When a neutral missing scandium atom (v$_{Sc}$) in Sc$_{5}$Co$_{2}$In$_{4}$ in Pbam is calculated with r²SCAN, the change of the net moment by a vacancy is 0.99 μB.

When a neutral Cd vacancy in Cd4TeSeS2 in I-42m is calculated with r2SCAN+rVV10, the change of the net moment by a vacancy is 0.00 μB.

We ran r²SCAN on a neutral In vacancy in Tm2AgIn in P4/mmm (remark: 4f moments left out) and found that its change of the net moment by a vacancy is 0.00 μB.

When a neutral In vacancy in In5As3Se3 in Pmm2 is calculated with r2SCAN+rVV10 (remark: unsure), the change of the net moment by a vacancy is 0.00 μB.

We ran r²SCAN on a neutral missing lanthanum atom (v$_{La}$) in La$_{2}$HfSe$_{5}$ in Pnma and found that its change of the net moment by a vacancy is 0.00 μB.

We ran r2SCAN+rVV10 on a neutral missing selenium atom (v$_{Se}$) in tetradymite-type Sb$_{2}$Te$_{2}$Se in R-3m and found that its change of the net moment by a vacancy is 0.00 μB.

When a neutral missing sulfur atom (v$_{S}$) in Al$_{2}$GeS in I-42d is calculated with r²SCAN, the change of the net moment by a vacancy is 0.00 μB.

When a neutral missing aluminum atom (Va$_{Al}$) in V$_{2}$Os$_{3}$Al in P4/mmm is calculated with r²SCAN, the change of the net moment by a vacancy is 0.00 μB.